NiTl2OsO6 (Fm-3m, No. 225), Ga_Ni, 1 in 4 | r²SCAN (remark: not the ground state) | lattice constant a 7.906 Å | mean distance from the doped site to its 6 nearest neighbours 2.033 Å | change in volume per atom -0.727 %
FePt3Ni4 (Immm, No. 71) | HSE06 (remark: doubtful: it includes the strain energy of another functional's geometry) | formation energy -0.35 eV/atom
Ti4Pd3Pt (Fmm2, No. 42) | r²SCAN | volume 15.5 Å³/atom
FrHPo (Amm2, No. 38) | PBEsol | shear modulus (Hill average) 6.98 GPa | Young's modulus (Hill average) 18.09 GPa | Poisson's ratio (Hill average) 0.296 | longitudinal speed of sound in a polycrystal 1.931 km/s | transverse speed of sound in a polycrystal 1.038 km/s | elastic Debye temperature 103.5 K
Zr3GeN (Cmcm, No. 63), Sc_Zr (14-fold site), 1 in 18 | r2SCAN+SOC | density of states within about 0.4 eV of the Fermi level 0.455 states/eV per atom
BaYAgSe3(110) surface (Cmcm, No. 63), 4.0 Å film | PBEsol | ionization energy 4.71 eV
BiGaTeO6(11-20) surface (P312, No. 149), 5.2 Å film | HSE06 | mean distance to the nearest neighbour 1.882 Å | distance between the film's outermost nuclei 4.555 Å | shortest distance between two atoms 1.812 Å
pyrite-type SiN2 | HSE06 | volume 7.2 Å³/atom
ZrTa2Pt2Se10 (P3m1, No. 156), neutral Va_Ta (site 2 of 2), 45-atom cell, from the pure elements | vdW-DF2 (remark: doubtful: it includes the strain energy of another functional's geometry) | formation energy 1.97 eV
MgYAg (P-62m) | HSE06 | density of states within about 0.4 eV of the Fermi level 0.668 states/eV per atom
Mn2CoAl (F-43m, No. 216), Sb_Al, 1 in 8 | AM05 (remark: doubtful: the moment doesn't fit the electron count, so bands are partly filled on this k-mesh) | calculated gap between filled and empty levels 0.000 eV
Sc2TiB6(10-10) surface (P6/mmm, No. 191), 13.9 Å film | HSE06 (remark: doubtful: it includes the strain energy of another functional's geometry) | surface energy 3.21 J/m2
Ba5SbP2 (Fmmm, No. 69), neutral Va_Sb, 32-atom cell | HSEsol | density of states within about 0.4 eV of the Fermi level 0.466 states/eV per atom
Sc2Pd3Al (P-3m1), neutral Al-on-Pd antisite (next to 1 Al, 6 Pd and 7 Sc), 48-atom cell | vdW-DF3-opt2 | density of states within about 0.4 eV of the Fermi level 0.557 states/eV per atom
MgSc3S (Pm-3m, No. 221), Mn_Mg, 1 in 8 | PBEsol | substitution energy 1.56 eV
V5P3N (P63/mcm, No. 193), neutral O_i, 36-atom cell | BEEF-vdW | density of states within about 0.4 eV of the Fermi level 0.838 states/eV per atom
BaZn2Al5(100) surface (Immm, No. 71), 6.3 Å film | PBEsol | surface energy 0.81 J/m2
NaCl-type GaTe(001) surface, 8.7 Å film | r2SCAN-L | surface energy 0.22 J/m2
TiNb2C2 (C2/c, No. 15), Ag_Ti, 1 in 6 | r2SCAN+SOC | density of states within about 0.4 eV of the Fermi level 0.441 states/eV per atom
YbGa (Pm-3m, No. 221) | PBEsol | shear modulus (Hill average) 32.02 GPa | Young's modulus (Hill average) 78.23 GPa | elastic constant C44 54.16 GPa | transverse speed of sound in a polycrystal 1.859 km/s | elastic Debye temperature 219.4 K
AlZrTaO6 (P42nm), (100) surface, 9.3 Å film | HSE06 | surface energy 1.20 J/m2
TiCoSi(010) surface (P21/m, No. 11), 7.3 Å film | LDA (remark: doubtful: it includes the strain energy of another functional's geometry) | surface energy 2.95 J/m2
CaOCl, neutral Va_O in a sheet, 24-atom cell, from the pure elements | r²SCAN | formation energy 0.83 eV
Cu3Sn, slab cut parallel to the (111) plane, about 9 Å thick, with Al for the outermost Sn | LDA (remark: doubtful) | density of states within about 0.2 eV of the Fermi level 0.444 states/eV per atom